crystal & space group & case & functional & valence band maximum below the vacuum level [eV] \\
\hline
lutetium niobate(110) surface & I4$_{1}$/amd & 7.6 Å thick film & DFT-PBE & 7.21 \\
CdHgSTe(11-20) surface & R3m & 4.4 Å thick film & DFT-PBEsol & 5.55 \\